Computed values

In experiments on GaAs (F-43m), the ionisation energy is 5.56 eV. Within DFT-PBEsol, the 2H-GaAs(10-10) surface (13.8 Å film) is found to have an IP of 4.9 eV.
A Si dopant on an Al site in InGaAlN3 (indium gallium aluminum nitride) (#156) (1 in 4) was studied in MACE-MPA-0 (machine-learned potential), where its substitution energy equals 0.8 eV.
A two-dimensional crystal of Cr3AlO4Cl4 (#38) (2 layers) was studied in DFT (LDA) (remark: doubtful), where its IP equals 5.6 eV.
Within DFT (LDA), the (11-20) face of InGaAlAs3 (indium gallium aluminum arsenide) (#156) (10.4 Å film) (remark: doubtful: it includes the strain energy of another functional's geometry) is found to have a surface energy γ of 0.7 J/m2.
Ba3CaZn2N4 (barium calcium zinc nitride) (#38) was studied in MACE-MPA-0 (machine-learned potential) (remark: doubtful: the cell and its end members may not have kept one structure), where its E_mix (ref. Ca2ZnN2 and Ba2ZnN2, both I4/mmm) equals 65.66 meV/atom.
Experiment gives bulk BN (hexagonal, P63/mmc) a band gap of 5.96 eV (indirect). the wurtzite BN(11-20) surface (8.9 Å film) was studied in DFT-HSE06, where its theoretical bandgap equals 5.3 eV.
Within DFT-r2SCAN, In4AlAs5 (I-4) (remark: doubtful: it includes the strain energy of another functional's geometry) is found to have a formation energy from the elements of -0.4 eV per atom.
A neutral H interstitial in MgPb2SSe2 (P-3m1) (24-atom cell, from the pure elements) was studied in DFT-PBEsol (remark: doubtful: it includes the strain energy of another functional's geometry), where its E_form equals 1.4 eV.
Within PET-OMat-S (machine-learned potential), a Te dopant on an I site in SbSI (#62) (1 in 8) (remark: doubtful: it includes the strain energy of another functional's geometry) is found to have a substitution energy of 1.3 eV.
LaOBiS2 (P4/nmm) was studied in DFT (LDA), where its mean atomic volume equals 22 A^3/atom.
A Ga dopant on a Li site in Li-Cd compound LiCd (#227) (1 in 16) was studied in DFT-PBEsol (remark: doubtful: it includes the strain energy of another functional's geometry), where its substitution energy equals 0.3 eV.
Within DFT (LDA), a two-dimensional crystal of ZrTiSn2S8 (zirconium titanium tin sulfide) (#3) (1 layer) is found to have a formation energy from the elements of -0.9 eV per atom.
Within HSE06@PBE, the ordered AlAs0.75Sb0.25(010) surface (#8) (4.1 Å film) is found to have a theoretical bandgap of 2.5 eV.
Within DFT (LDA), the LuNi2B2C(100) surface (#139) (3.4 Å film) is found to have a WF of 4.8 eV.
Within PBE+D3(BJ), a two-dimensional crystal of ScAgP2S6 (#163) (1 layer) is found to have a formation energy from the elements of -0.7 eV per atom.
A neutral Ga-on-Sb antisite in CuAu-ordered InGaSb2 (P-4m2) (32-atom cell) was studied in DFT-PBEsol, where its theoretical gap between the highest occupied and lowest unoccupied levels equals 0.000 eV.
Within PET-OMat-S (machine-learned potential), AgAl (I41/amd) is found to have a formation energy from the elements of 0.0 eV per atom.
As measured, bulk Bi (R-3m) has a smallest direct gap of 0.01 eV (semimetal, gap at L point, approximate). the rhombohedral Bi(0001) surface (#166) (3.9 Å film) was studied in DFT-PBEsol, where its theoretical direct band gap equals 0.492 eV.
the hcp Ir(0001) surface (11.1 Å film) was studied in DFT-PBE, where its N(E) within ~0.2 eV of EF equals 1.141 states/eV per atom.
ordered Zr0.75Ti0.25O2 (#121) was studied in DFT-PBEsol, where its mean atomic volume equals 11 A^3/atom.
Within DFT-r2SCAN, Sn2Si3GeN8 (Pm) is found to have a lattice parameter a of 7.920 Å, a b-axis lattice constant of 3.091 Å and a c-axis length of 8.060 Å.
A Hf dopant on a Ta site in ordered Ta0.5Nb0.5Co2 (#216) (1 in 4) was studied in DFT-PBEsol, where its N(E) within ~0.4 eV of EF equals 1.419 states/eV per atom and its DOS spin polarization near EF equals -6.93 %.
Within DFT (LDA), a two-dimensional crystal of ordered In0.25Ga0.75Se (#8) (1 layer) (remark: doubtful) is found to have an IP of 5.9 eV.
Within SevenNet-0 (machine-learned potential), Nb2HfO6 (niobium hafnium oxide) (#136) is found to have a mean atomic volume of 12 A^3/atom.
Within HSE06@PBE, ordered Mg0.75Zn0.25Te (#215) is found to have a theoretical bandgap of 2.6 eV.
Within DFT-PBE, the BNbO4(110) surface (#141) (6.6 Å film) is found to have a theoretical bandgap of 2.7 eV.
Co3NiGeSi3 (#6) was studied in PET-OMat-S (machine-learned potential), where its GH equals 78.85 GPa, its VRH Young's modulus equals 205.2 GPa, its maximum phonon frequency at Γ (simulation cell) equals 410.5 1/cm, its Poisson's ratio (Voigt–Reuss–Hill average) equals 0.301, its isotropic aggregate VP equals 6.447 km s⁻¹ and its shear sound speed (polycrystalline) equals 3.440 km s⁻¹.
Within SevenNet-0+D3(BJ) (machine-learned potential), ordered Hf0.8Zr0.2S2 (#12) (remark: without LO-TO splitting) is found to have a maximum zone-center phonon frequency (no LO-TO splitting) of 339 1/cm.
A Cl dopant on an O site (site 5 of 5) in Ag2Nb4O11 (silver niobium oxide) (#161) (1 in 22) was studied in DFT-r2SCAN, where its net spin magnetization integrated over the cell equals 1.002 μB and its maximum spin magnetic moment on a single atom equals 0.214 μB.
A neutral vacant Cl site (next to 3 Cd) in a sheet of Cd2HgCl6 (cadmium mercury chloride) (27-atom cell) was studied in DFT (LDA) (remark: doubtful), where its WF equals 5.3 eV.
Within DFT-HSE06, a neutral vacant S site (site 2 of 2) in a sheet of Hf3S4Se2 (27-atom cell) is found to have an IP of 4.8 eV.
Within SevenNet-0 (machine-learned potential), Sc2In2AlN5 (scandium indium aluminum nitride) (#44) (remark: without LO-TO splitting) is found to have a maximum zone-center phonon frequency (no LO-TO splitting) of 593 1/cm.